Compound	Method	Remark	Result
Σ73 (1 1 12)[1-10] symmetric tilt grain boundary in bcc W	r2SCAN meta-GGA	this method missed its lab check	specific grain boundary energy 2.131 J/m^2; interface excess volume per area 0.21 Å
Σ83 (735)[11-2] symmetric tilt grain boundary in fluorite CoSi2	RPBE	not checked against measurements; may include another fault beside the boundary; a lower structure may exist; may depend on the cell's size	interfacial energy of the grain boundary 0.979 J/m^2
Σ37 (750)[001] symmetric tilt grain boundary in fcc Al	RPBE	the same calculation in r2SCAN missed its lab check	interfacial energy of the grain boundary 0.439 J/m^2
Σ3 [1-10] (11-1)/(-1-15) asymmetrical tilt grain boundary in diamond-structure silicon	r2SCAN meta-GGA	not checked against measurements; a lower structure may exist	interfacial energy of the grain boundary 0.721 J/m^2; grain-boundary free volume per unit area 0.37 Å
the (22-45) twin boundary in WC-type MoP	r2SCAN meta-GGA	not checked against measurements	specific grain boundary energy 1.899 J/m^2; interface excess volume per area 0.29 Å
Σ29 (520)[001] symmetric tilt grain boundary in CsCl-type RhAl	RPBE	not checked against measurements	interfacial energy of the grain boundary 1.398 J/m^2
(212) twin grain boundary in MnP-structure NiSi	GGA-PBEsol	not checked against measurements	interfacial energy of the grain boundary 1.055 J/m^2
Sigma-3 (55-7)/(-1-13)[1-10] asymmetric tilt grain boundary in face-centered cubic Rh	GGA-PBEsol	the same calculation in r2SCAN missed its lab check	interfacial energy of the grain boundary 1.369 J/m^2
Σ3 (110)/(114)[1-10] asymmetric tilt grain boundary in rock-salt TiC	r2SCAN meta-GGA	not checked against measurements; may depend on the cell's size	specific grain boundary energy 1.923 J/m^2; interface excess volume per area 0.24 Å
Σ43 (761)[-111] symmetric tilt grain boundary in bcc Ta	GGA-PBEsol	the same calculation in r2SCAN missed its lab check; may depend on the cell's size	interfacial energy of the grain boundary 1.019 J/m^2
Σ13 (001) twist grain boundary in fcc Cu	RPBE	the same calculation in r2SCAN missed its lab check	interfacial energy of the grain boundary 0.610 J/m^2
the Σ89 (13 3 0)[001] symmetric tilt grain boundary in bcc Mo	RPBE	the same calculation in r2SCAN missed its lab check	interfacial energy of the grain boundary 1.880 J/m^2
Σ13 (510)[001] symmetric tilt grain boundary in θ-CuAl2	r2SCAN meta-GGA	not checked against measurements; may include another fault beside the boundary; a lower structure may exist	specific grain boundary energy 0.468 J/m^2; interface excess volume per area 0.03 Å
Σ5 (210)[001] symmetric tilt grain boundary in rutile TiO2	HSE06 hybrid DFT	not checked against measurements; may depend on the cell's size; a lower structure may exist	interfacial energy of the grain boundary 0.798 J/m^2
the asymmetric 34.3° tilt grain boundary about [110], (-6 6 5)/(1 -1 -3) in CsCl-type NiAl	RPBE	not checked against measurements; a lower structure may exist	specific grain boundary energy 0.97 J/m^2
symmetrical tilt grain boundary (20-27)[1-210] in hcp ruthenium	RPBE	the same calculation in r2SCAN missed its lab check; a lower structure may exist	interfacial energy of the grain boundary 1.499 J/m^2
the Σ9 (114)[1-10] symmetric tilt grain boundary in rock-salt TiN	RPBE	not checked against measurements	interfacial energy of the grain boundary 2.025 J/m^2
(1 0 -1)/(-3 3 -2) asymmetric GB (θ = 83°) of WSi2 (C11b)	GGA-PBEsol	not checked against measurements	specific grain boundary energy 1.79 J/m^2
Σ5 (670)//(9-20) asymmetric [001] tilt boundary in fcc Ir	GGA-PBEsol	the same calculation in r2SCAN missed its lab check	interfacial energy of the grain boundary 1.997 J/m^2
(0001) twin grain boundary in WC-structure TaN	RPBE	not checked against measurements	interfacial energy of the grain boundary 0.312 J/m^2
the asymmetric 48.6° grain boundary (2 -5 0)/(-14 -1 8) (Σ87) in CsCl-type RuAl	GGA-PBEsol	not checked against measurements	specific grain boundary energy 1.87 J/m^2
Σ15 (5-12)[11-2] symmetric tilt grain boundary in diamond-cubic C	GGA-PBEsol	not checked against measurements; a lower structure may exist	interfacial energy of the grain boundary 4.355 J/m^2
asymmetric 33.6° grain boundary (-2 -13 5)/(-3 -3 2) (Σ33) in bcc Nb	r2SCAN meta-GGA	not checked against measurements	specific grain boundary energy 1.21 J/m^2
(103)[010] STGB in C11b MoSi2	GGA-PBEsol	not checked against measurements	interfacial energy of the grain boundary 0.746 J/m^2